{"compound": "CrPt3", "space_group": "P63/mmc", "method": "DFT-PBEsol", "heat of formation [eV/atom]": -0.17}
{"compound": "UAuGa", "space_group": "P6_3/mmc, #194", "method": "DFT-HSE06", "mean atomic volume [Å3/atom]": 19.8}
{"compound": "Co3As", "space_group": "Pm-3n, #223", "method": "DFT-PBEsol", "remark": "without LO-TO splitting", "top zone-centre optical mode [cm⁻¹]": 349}
{"compound": "Cr6Al2GaB6", "space_group": "C2/m, #12", "system": "under biaxial strain of +3% in the (100) plane", "method": "DFT-PBEsol", "computed band gap Eg [eV]": 0.00}
{"compound": "RbNa2Au3BiSb", "space_group": "R3m, #160", "method": "DFT-r2SCAN", "heat of formation [eV/atom]": -0.45}
{"compound": "Li2SrNb2O7", "space_group": "I4/mmm, #139", "method": "B3LYP", "computed minimum vertical band gap [eV]": 3.793}
{"compound": "Fe14AlPb", "space_group": "Cmmm, #65", "method": "GAM", "density of electronic states g(E) within roughly 0.4 eV on either side of the Fermi level [states/eV per atom]": 0.738, "spin polarization near EF [%]": -53.06, "largest on-site spin moment [μB]": 2.719}
{"compound": "BiTaO4", "space_group": "P2/c", "method": "DFT-r2SCAN", "Bi-site bond length averaged over the 6 nearest neighbours [Å]": 2.374}